CCSD(T) with measured sublimation enthalpies run on reaction RuCp2(g) + 1/3 (CH3)3CNH2(g) → Ru(s) + 2 CpH(g) + 1/3 CH3CCH(g) + 1/3 HCN(g) finished: ΔH_r at 298 K = 2.02 eV